Computed values

formula & space group & case & functional & remark & result \\
\hline
LaOH & F-43m & - & PBEsol+D3 & - & theoretical widest gap in the density of states around E$_{F}$ 3.381 eV; theoretical occupied-unoccupied gap 3.381 eV \\
FrAsTeO$_{6}$ & #149 & F-on-O substitution, substitution level 1/18 & HISS & doubtful: the cell isn't fully relaxed & theoretical widest gap in the density of states around E$_{F}$ 2.218 eV; theoretical occupied-unoccupied gap 2.156 eV; total magnetic moment per cell 1 Bohr magnetons; maximum spin magnetic moment on a single atom 0.182 Bohr magnetons \\
magnesium cadmium zinc sulfide Mg$_{2}$Cd$_{2}$ZnS$_{5}$ & #8 & - & PBEsol+D3(BJ) & - & theoretical widest gap in the density of states around E$_{F}$ 1.867 eV; theoretical occupied-unoccupied gap 1.867 eV \\
barium strontium gallium oxide BaSrGa$_{4}$O$_{8}$ & #162 & - & PBE0 & - & theoretical widest gap in the density of states around E$_{F}$ 5.316 eV; theoretical occupied-unoccupied gap 5.316 eV \\
magnesium bismuth oxide MgBiO$_{3}$ & #148 & neutral H in an interstitial position, 70 atoms/cell & DFT-PBEsol & - & theoretical widest gap in the density of states around E$_{F}$ 0.610 eV; theoretical occupied-unoccupied gap 0.000 eV \\
ZnGeO$_{3}$ & #62 & P-on-Zn substitution, 12.5% P doping & DFT (r2SCAN) & - & theoretical widest gap in the density of states around E$_{F}$ 1.099 eV; theoretical occupied-unoccupied gap 0.000 eV \\
KSrBrI$_{2}$ & #63 & neutral I monovacancy, 30 atoms/cell & HISS & - & theoretical widest gap in the density of states around E$_{F}$ 3.588 eV; theoretical occupied-unoccupied gap 0.753 eV; total magnetic moment per cell 1 Bohr magnetons; maximum spin magnetic moment on a single atom 0.059 Bohr magnetons \\
W$_{2}$Se$_{3}$Te & #156 & - & hybrid DFT (HSE06) & - & theoretical widest gap in the density of states around E$_{F}$ 1.051 eV; theoretical occupied-unoccupied gap 1.051 eV \\